- gaseous AlMe2(O2CH)⁻, doublet, anion of: (formato)dimethylaluminium: ωB97X-D3(BJ) (remark: the ion is at best metastable) Hirshfeld charge on the Al atom 0.50 e, Hirshfeld charge on each methyl ligand -0.31 e, Hirshfeld charge on the formato ligand -0.88 e, Hirshfeld spin population on the Al atom 0.04, Hirshfeld spin population on each methyl ligand 0.01, Hirshfeld spin population on the formato ligand 0.95
- monoclinic (P21/c) ZrO₂ with Y on 6.25% and Si on 3.12% of cation sites and compensating vacancies on 1.56% of O sites, stress-free, one quasi-random Zr29Y2SiO63 cell: DFT (r2SCAN) mean static permittivity (at fixed strain) 19.6, lowest principal static permittivity (at fixed strain) 16.9, middle principal static permittivity (at fixed strain) 19.7, highest principal static permittivity (at fixed strain) 22.2
- amorphous HfO2 with 6.7 OH per nm², (cyclopentadienyl)tris(dimethylamido)hafnium adsorbed on a full inhibitor layer of pyrrole (bound by pyrrole + OH* → C4H4N* + H2O; 3.3 per nm²), 1.19 nm² cell: r²SCAN+rVV10 (remark: one patch of a glass that a learned potential made) shortest distance from the molecule's H to an inhibitor's N 2.39 Å, height of the precursor's Hf above the undisturbed layer's top heavy atom 1.0 Å, net Bader charge of the adsorbed molecule -0.01 e
- Si2CN4 in Aea2, Ge on C's site: hybrid DFT (HSE06) (remark: this charge state isn't settled) distance from the Ge atom to its nearest neighbour, N (charge -2) 1.79 Å, displacement of the Ge atom from the lattice site (charge -2) 1.31 Å, distance from the Ge atom to its nearest neighbour, N (charge -4) 1.79 Å, displacement of the Ge atom from the lattice site (charge -4) 1.39 Å
- gaseous SnO2, name: tin dioxide: binary-encounter-Bethe (BEB) theory on Hartree-Fock orbitals with an ωB97M-V threshold (remark: not checked against measurements) electron-impact ionization rate coefficient (Maxwellian electrons, kT = 2 eV) 1.1e-16 m³/s, electron-impact ionization rate coefficient (Maxwellian electrons, kT = 3 eV) 1.1e-15 m³/s, electron-impact ionization rate coefficient (Maxwellian electrons, kT = 5 eV) 7.9e-15 m³/s, electron-impact ionization rate coefficient (Maxwellian electrons, kT = 10 eV) 4.3e-14 m³/s
- diamond cubic Si in Fd-3m, Au on Si's site next to C on Si's site, charge -1, spin 1, about C3v symmetry, nucleus: C with 3 Si at 1.92 Å and 1 Au at 2.26 Å, part of the defect, 2.26 Å from the atom with the most spin: r²SCAN on HSE06 geometries (remark: in a test radical the isotropic part was over 25% off the all-electron value) isotropic ¹³C hyperfine coupling a -3.23 MHz, axial ¹³C hyperfine coupling b (A∥ = a + 2b) -1.48 MHz
- silanol-terminated SiO₂(101) in the α-cristobalite structure, αOH = 4.9 OH/nm² (single silanols only), reaction O-SiMe3* + SiCl4 → O-SiCl3* + SiMe3Cl (inhibitor's displacement; following O-H* + SiMe3(NMe2) → O-SiMe3* + HNMe2; the grafted Si is bonded to one O of the surface), 1.63 nm² cell: transition-state theory on ωB97M-V//r²SCAN+rVV10 (remark: not checked against measurements) log10 of the rate constant of crossing the barrier in s⁻¹ (from the adsorbed state, 300 °C) -13.9, log10 of the rate constant of crossing the barrier in s⁻¹ (from the adsorbed state, 400 °C) -10.3
- a-InGaZnO (In:Ga:Zn = 3:1:2), O atom (bonded to 2 In and 1 Ga; 3.01 Å from the defect) at an O vacancy (charge +2; the missing O was bonded to 3 In; nearest metals In at 2.1 Å, In at 2.2 Å, In at 2.6 Å, In at 2.7 Å and Zn at 3.6 Å): HSE06 on r²SCAN geometries (remark: such values missed their lab check; a learned potential made the glass; the sign means little, as η is near 1) quadrupole coupling C_Q of ¹⁷O 5.88 MHz